First-principles data

hybrid DFT (HSE06) run on CaFe2HfO6 [R3] (remark: not the ground state) finished: net magnetic moment = 1.00 μB/atom
DFT (r2SCAN) run on Au₂CrIr [P4/mmm] finished: net magnetic moment = 0.85 μB/atom
DFT (r2SCAN) run on platinum manganese [Pmma] finished: net magnetic moment = 0.00 μB/atom
DFT (r2SCAN) run on CrRu₄V₃ [Im3̄m] finished: net magnetic moment = 0.56 μB/atom
r2SCAN+rVV10 run on HfCo2In [Fm-3m] finished: net magnetic moment = 0.29 μB/atom
DFT (r2SCAN) run on Co7Ga [Fm-3m] finished: net magnetic moment = 1.49 μB/atom
hybrid DFT (HSE06) run on Sc2Co2RuIr [C2/m] finished: net magnetic moment = 0.77 μB/atom
rMS-RPBEl run on Ga₂NiRh₃ [P3̄m1], +2.25% shear strain between [0001] and [11-20] finished: net magnetic moment = 0.29 μB/atom
DFT-PBEsol run on CCuLa₂Ni [P4/mmm], on the lattice of La2NiZnC finished: net magnetic moment = 0.00 μB/atom
DFT (r2SCAN) run on Co₂MnPd [P4mm] finished: net magnetic moment = 1.98 μB/atom
DFT (LDA) run on FeMgPt₂ [P4/mmm], +1% biaxial strain in the (001) plane finished: net magnetic moment = 0.86 μB/atom
DFT-PBEsol run on Au₇Co [Fm3̄m] (remark: not the ground state) finished: net magnetic moment = 0.21 μB/atom
DFT (r2SCAN) run on Ga₂MnNi₃ [P3̄m1], +0.75% biaxial strain in the (0001) plane finished: net magnetic moment = 0.78 μB/atom
DFT (r2SCAN) run on Ni3In [Pm-3m] finished: net magnetic moment = 0.22 μB/atom
rev-vdW-DF2+U run on CuSiO3 [Pmma], +1.5% uniaxial strain along [010] (remark: not the ground state) finished: net magnetic moment = 0.20 μB/atom
LAK run on rubidium hexafluoroiridate(V) [R3̄m] finished: net magnetic moment = 0.25 μB/atom
r2SCAN+SOC run on CsCl-type MnZn finished: net magnetic moment = 1.88 μB/atom
optB88-vdW run on CoAl4As4Se [R3m] finished: net magnetic moment = 0.28 μB/atom
DFT (r2SCAN) run on EuMn₂Sb₂ [P3̄m1] (remark: not the ground state) finished: net magnetic moment = 3.32 μB/atom
HSE06+D3(BJ) run on vanadous chloride [C2/m], +3% shear strain between [010] and [001] finished: net magnetic moment = 0.00 μB/atom
rVV10+SOC run on S₅Se₃Sn₃V [Pm] finished: net magnetic moment = 0.05 μB/atom
PBEsol+SOC run on ErZnAsO [R-3m] finished: net magnetic moment = 0.66 μB/atom
DFT (r2SCAN) run on Bi₃Eu₂ [Immm] finished: net magnetic moment = 2.75 μB/atom
AM05 run on Mn₄NiPd₃ [P4/mmm] finished: net magnetic moment = 2.21 μB/atom